DFT results

According to DFT-HSE06, substitutional molybdenum on the indium site in cubic ordered In₀.₇₅Al₀.₂₅As (P4̄3m) (ordered compound, μ_i set to the pure elements) (remark: a hybrid suits this metal reservoir poorly; not checked against measurements) has a formation energy with Fermi level in mid gap of 2.10 eV, a most stable charge with Fermi level in mid gap of 1 e, a formation energy with Fermi level at valence band top (charge +1) of 1.58 eV and a formation energy with Fermi level at valence band top (charge 0) of 2.41 eV.